Simulation summary

## amorphous In-Ga-Zn oxide (In:Ga:Zn = 3:1:1), O atom (bonded to 2 In and 2 Ga; 3.28 Å from the defect) at interstitial H (charge -1; as H on metal; nearest metals Ga at 1.6 Å, Ga at 2.1 Å, Ga at 3.1 Å, In at 3.2 Å and In at 3.2 Å)
r2SCAN results
remark: not checked against measurements; a learned potential made the glass; usually not the lowest form at this charge; without the cell's charged background, about 0.2 eV higher per unit of positive charge; with the core hole its sign may differ
initial-state O 1s core-level binding energy shift relative to the O average in the defect-free film: -0.04 eV
defect-induced initial-state shift in the O 1s binding energy of the same atom: 0.04 eV

## gaseous BiI, name: bismuth monoiodide
PBE0-D3(BJ)//ωB97X-D3(BJ) results
remark: not checked against measurements; a ground state's spin is unsure; probably a little low, as the bonds to iodine come out too short
vertical detachment energy of the anion: 1.71 eV

## cubic purple plague in Fm-3m, No. 225, off-center O on Au's site
RPBE + defect scattering theory results
remark: not checked against measurements; spin-orbit coupling would change it
dilute-limit defect resistivity per at.%: 14.6 μΩ cm per at.%

## gas-phase reaction Fe(CO)4(NH3) → Fe(CO)4 + NH3
PBE0-D3(BJ) results
remark: this method missed its lab check; a ground state's spin is unsure
bond dissociation enthalpy at 298 K: 92.4 kJ mol⁻¹
ΔS(298 K, 1 bar) for the reaction: 172 J/(mol K)

## amorphous multicomponent oxide with In, Ga and Zn cations in a mole ratio of 2:1:3, O atom (bonded to 2 In and 2 Zn; 3.24 Å from the defect) at an O vacancy (charge +2; the missing O was bonded to 2 In and 2 Zn; nearest metals Zn at 2.5 Å, Zn at 2.5 Å, In at 2.5 Å, In at 3.0 Å and Zn at 3.1 Å)
r2SCAN results
remark: such values missed their lab check; a learned potential made the glass
C_Q(¹⁷O): -2.23 MHz
EFG asymmetry parameter η: 0.26

## Mg-Ti co-doped h-BN-like AlN (12.5% Mg, 12.5% Ti of cation sites), constrained to be planar, zero pressure, one Al36Mg6Ti6N48 SQS
r2SCAN results
remark: not checked against measurements
total energy difference with respect to the wurtzite phase: 107.0 meV per formula unit

## one Pd atom on free-standing monolayer 1H-WSe2 with two Se vacancies, one in each face and as close as they can be
RPBE on r²SCAN+rVV10 geometries results
remark: the same calculation in r2SCAN+rVV10 missed its lab check
depth of the deepest binding site below the free-atom energy (positive if bound): 3.04 eV
saddle-point energy for passing through, measured from the free-atom limit: 0.08 eV
energy change from an adatom on the pristine sheet to the most stable site: -1.88 eV
energy of the penetration transition state referenced to the adatom on the pristine sheet: 1.24 eV

## one O atom on free-standing pristine graphene
r²SCAN+rVV10 results
remark: r2SCAN+rVV10 missed the one such barrier measured; bonds of the sheet break open; the atom probably desorbs more easily than it passes
barrier height for translocation through the sheet starting from where it lands: 5.25 eV

## free-standing ZrO2 slab (parent phase: non-polar orthorhombic Pbcn, orientation: (101), cation layers: 8), indexed with a = 5.0 Å, b = 5.6 Å, c = 5.2 Å, coverage of 2 H2O per 41 Å² on each surface
r²SCAN on r²SCAN+rVV10 geometries results
remark: not checked against measurements; the Pbcn crystal isn't quite a minimum; it may have no barrier to the lower form; sensitive to the arrangement of H; only metastable
abs. face-to-face vacuum-level offset: 0.00 eV

## bare W(110), tetrakis(tert-butoxo)hafnium adsorbed on a full inhibitor layer of (dimethylamino)trimethylsilane (bound by SiMe3(NMe2) → SiC5H14N* + ½ H2; 2.0 per nm²), less one molecule per cell,, 1.48 nm² cell, gas at 10 Pa
transition-state theory on r²SCAN+rVV10 results
remark: not checked against measurements; with estimated vibrations
lg θ_eq for molecular adsorption at 250 °C, with no reactions considered: -5.1

## Mg at the Σ7 (321)[-111] symmetric tilt grain boundary in bcc Mo, 1 solute atom per 0.93 nm²
r2SCAN results
remark: not checked against measurements
ΔE_seg,FS from substitutional bulk Mo, solute in as-cleaved position, negative if bound: -1.16 eV

## IrCl3* + B* → IrCl2* + BCl* on Ir(111)
RPBE//rev-vdW-DF2 results
activation energy E_a (reference: reactants adsorbed separately): 0.76 eV

## an O vacancy with added N near the interface of amorphous Al2O3 on amorphous InGaZn4O7, 2.2 Å into the amorphous InGaZn4O7 from interface 1
HSE06 results
remark: one site in one model; a metastable level; the glass itself may hold the carrier; includes a wider rearrangement of the stack; this method missed its lab check
+2/+1 CTL referenced to the VBM of amorphous InGaZn4O7: 2.05 eV

## H-adsorbed Si(100) (θ = 8.5 H/nm², clean starting surface: p(2×2), buckled dimers), reaction 1/2 H2(g) → H(surface), A = 1.18 nm² per surface cell
HSE06//r²SCAN+rVV10 results
remark: r2SCAN+rVV10 missed its lab check on metals; a rebuilt layer, which a real surface needn't reach
avg. reaction energy, zero to current coverage: -0.88 eV
average ΔE of reaction over the coverage range from 6.8 per nm² to the present coverage: -0.06 eV

## amorphous Si3N4 with 4.3 NH2 and 4.3 NH per 100 Å² of surface, reaction N-H* + MoCl5 → N-MoCl4* + HCl, slab cell with a surface area of 1.16 nm²
HSE06-D3(BJ)//r²SCAN+rVV10 results
remark: not checked against measurements; its edge-sharing tetrahedra may be unusually reactive; one patch of a glass that a learned potential made; the adsorbed by-product has given its proton to another atom; the slab has a lower form
E(adsorbed products) − E(separated reactants): -1.39 eV
desorption energy of the gaseous by-product: 0.50 eV

## zinc blende Al0.83Sc0.17N with In on 4.17% of the cation sites, stress-free, one quasi-random Al38Sc8In2N48 cell
LDA results
remark: not checked against measurements
a lattice parameter: 4.443 Å

## atomic phosphorus (one atom) on a freestanding monolayer h-BN nanosheet with a single B-site vacancy, in the landing configuration
r²SCAN+rVV10 results
absolute height relative to the sheet midplane: 0.95 Å
Bader net charge Q_P: 2.09 e
magnetic moment in the PAW sphere of P: 0.00 μB
distance from the guest P to the nearest N atom in the sheet: 1.71 Å
maximal single-atom displacement in the host sheet: 0.72 Å
M_tot (spin): 0.00 Bohr magnetons

## reaction SiClI2(a) → SiClI(a) + I(a) on δ-Ni2Si(100), Ni termination, b < a < c axis convention
harmonic transition-state theory on rev-vdW-DF2 results
remark: this method missed its lab check on barriers; an adsorbate has partly split; the path may not begin at the reactant's pose; no saddle was found on the path
log₁₀(k_−1/s⁻¹), reverse step, per site with θ = 1 for each reacting adsorbate, T = 300 °C: 6.8

## the gas-phase dissociative electron attachment e⁻ + RuF2(NH2) → RuF(NH2)⁻ + F
PBE0-D3(BJ)//ωB97X-D3(BJ) results
remark: not checked against measurements; a ground state's spin is unsure
E_th (thermochemical, 0 K): 2.44 eV

## AcBbA BcCaB structure of bilayer α-In2Se3 with octahedral sides out and tetrahedral sides in, in-plane lattice strained +2% along both axes, site letters run upward, cations lowercase and anions uppercase
rev-vdW-DF2 results
remark: not checked against measurements; a layer's own planes slip at some shifts, so it may keep its form only by symmetry
electrostatic potential difference (vacuum above minus vacuum below): 0.5 mV
wavenumber of the rigid-layer shear mode: 12.4 cm-1
layer-breathing mode (LBM) frequency for rigid layers: 20.8 cm-1
site-averaged interlayer electrostatic potential difference φ_upper − φ_lower: -0.4 mV

## the reaction SiH4* + Cl* → SiH3* + HCl* on Rh(111) precovered with 6.0 Cl per nm², 1.01 nm² cell
rev-vdW-DF2 results
remark: this method missed its lab check on clean surfaces' barriers; a bond is so stretched that an adsorbate may be little more than its pieces; an adsorbed state may be short-lived
E_a of the reverse step, with the products adsorbed apart as the reference: 0.73 eV

## amorphous In-Ga-Zn oxide (In:Ga:Zn = 3:1:2), In atom (bonded to 5 O; to 6 O without the defect; 2.31 Å from the defect) at an O vacancy holding one H (charge +1; as H on metal; the missing O was bonded to 3 In and 1 Ga; nearest metals In at 2.0 Å, In at 2.2 Å, In at 2.3 Å, Ga at 2.8 Å and Zn at 3.2 Å)
LAK on r²SCAN geometries results
remark: such values missed their lab check, which had only other elements; a learned potential made the glass
¹¹⁵In quadrupole coupling C_Q (eQV_zz/h): -152 MHz

## amorphous In-Ga oxide (In:Ga = 1:1), O atom (bonded to 2 In and 1 Ga; 2.81 Å from the defect) at an O vacancy holding two H (charge 0; as two H on metals; the missing O was bonded to 1 In and 2 Ga; nearest metals Ga at 1.8 Å, In at 2.1 Å, Ga at 2.9 Å, Ga at 3.0 Å and Ga at 3.3 Å)
r2SCAN results
remark: not checked against measurements; a learned potential made the glass; includes a lasting rearrangement of the glass; with the core hole its sign may differ
initial-state O 1s core-level binding energy shift relative to the O average in the defect-free film: -0.12 eV
defect-induced initial-state shift in the O 1s binding energy of the same atom: 0.29 eV

## MeOH adsorbed on Si0.5Ge0.5(100), with OH on each dimer's Si and H on its Ge, on alternate sides of the row, coverage 0.82 × 10¹⁴ cm⁻², molecular state
HSE06-D3//r²SCAN+rVV10 results
remark: not checked against measurements; one random arrangement of the alloy
E_slab+ads − E_slab − E_ads,free: -0.70 eV